Computed values

Calculations on AlB2-type ZrB2 (No. 191) (+1.2% uniaxial strain along [11-20]) with DFT-PBE yield a lowest zone-center optical phonon frequency (negative if imaginary) of 440.8 1/cm.
Calculations on Y3TaO7 (No. 63) (at 16 GPa) with DFT-PBE yield a computed band gap of 3.51 eV.
Calculations on zincblende MgS with DFT-r2SCAN yield an isotropic Poisson ratio (VRH) of 0.343, a polycrystalline P-wave velocity of 6.544 km/s, an isotropic aggregate VS of 3.201 km/s and a Debye temperature ΘD from the average sound velocity of 378.1 K.
Calculations on Sc4AlN5 (C2/m) with DFT-PBE (remark: doubtful: the gap is so narrow that the bands may be inverted) yield a hole conductivity effective mass (directional harmonic mean) of 0.388 m0.
Calculations on Ba2OI2 (No. 72) with DFT (LDA) yield a Debye temperature ΘD from the average sound velocity of 146.0 K.
Calculations on Cs2PdI6 (Fm-3m) with DFT-r2SCAN yield a lowest zone-center optical phonon frequency (negative if imaginary) of 24.21 1/cm.
With PBE+U, we obtain for Zn2FeGaO5 (P63/mmc) a net magnetic moment μ of 0.56 μ_B/atom.
Calculations on CoGa (No. 166) with DFT-PBEsol yield an enthalpy of formation of -0.13 eV per atom. When CoGa (B2, Pm-3m) is measured, the formation enthalpy is -71 kJ/mol.